Calculated properties

Within PBEsol against the same mixture, lithium tetrafluoronickelate(II) (Li2NiF4) in I4/mmm (compare: mixture) is found to have an E(compound) − E(competing-phase mixture) in PBEsol of 23 meV per atom. Within hybrid DFT (HSE06), LiInGeTe4 in I-4 is found to have a calculated electronic band gap of 1.5 eV. Within r2SCAN, from the optical spectrum, CuAu-type NaBi is found to have a plasma frequency ωp of the free electrons of 7.53 eV. Within r2SCAN+D4, Mo2PoO8 in P3m1 is found to have a mean atomic volume of 14 Å³/atom. Ba3CuZnSb3 in R3 was studied in DFT (r2SCAN), where its theoretical density equals 5.54 g/cm^3, its energy relative to competing phases equals 37 meV per atom and its cohesive energy Ec equals 3.34 eV atom⁻¹. Within r2SCAN+rVV10, LaNiSnH2 in P6_3/mmc is found to have a mean atomic volume of 15 Å³/atom. Within Boltzmann equation in r2SCAN+U, Rb2LiCoF6 in P-3m1 (temperature: 300) is found to have an average lattice thermal conductivity at 300 K from the Boltzmann transport equation with r2SCAN+U of 1.60 W/(m K), a κ_lat along the lowest-conductivity axis (T = 300 K, BTE, r²SCAN+U) of 1.19 W/(m K) and a ratio of maximum to minimum directional lattice thermal conductivity at 300 K from the Boltzmann transport equation with r2SCAN+U of 2.05. Te3O5F2 in P21 was studied in r2SCAN+rVV10, where its min. optical phonon freq. (Γ point) equals 48 cm^-1, its maximum zone-center phonon frequency with LO-TO splitting equals 820 cm^-1 and its smallest principal static dielectric constant equals 15.38. Cs8Hf4AsF21 in Pm was studied in DFT (r2SCAN), where its mean atomic volume equals 21 Å³/atom. Within DFT (r2SCAN), the (11-21) surface plane of PrPd2Al3 in P6/mmm is found to have a work function Φ of 4.0 eV. ordered Na0.5Li0.5ZnBi in P-3m1 (temperature: 300) was studied in DFT (r2SCAN), where its zero-doping thermoelectric power at 300 K common to the two scattering models equals 0 μV/K. GaAlTe3 in Cc was studied in hybrid DFT (HSE06), where its calculated minimum direct energy gap equals 1.92 eV and its calculated fundamental gap including spin–orbit effects equals 1.53 eV.